At the r²SCAN+rVV10 level, the reaction O-H* + O-ZnEt* → (O)2Zn* + C2H6 (later ligand exchange; following O-H* + ZnEt2 → O-ZnEt* + C2H6; the grafted Zn is bonded to two O of the surface) on amorphous InGaZnO4 with 6.9 OH per nm² (1.16 nm² cell) (remark: one patch of a glass that a learned potential made) shows a net charge of the reacting O atom from Bader analysis of the transition state of -1.27 e, a net charge of the reacting H atom from Bader analysis of the transition state of 0.40 e, a net charge of the reacting Zn atom from Bader analysis of the transition state of 1.24 e and a net charge of the reacting C atom from Bader analysis of the transition state of -0.36 e.